First-principles data

| Compound | System | Theory | Remark | Normal translational energy of MgF4 at t = 70.64 fs [eV] | Normal translational energy of MgF4 at t = 83.99 fs [eV] |
|---|---|---|---|---|---|
| F-modified MgO(100) (O → 2 F, 11.4 per nm²), initially bare | recoil ejection of MgF4 from the surface, whole MgF4 group kicked away from the surface along its normal, ligands shared with neighbours included, 1 Mg-F and 7 F-Mg surface bonds, Mg 0.45 Å below the topmost atom, 1.41 nm² slab cell at 0 K, single trajectory, 23.88 eV recoil | r2SCAN molecular dynamics | the fragment may still share charge with the slab where its flight was stopped | 6.99 | 6.16 |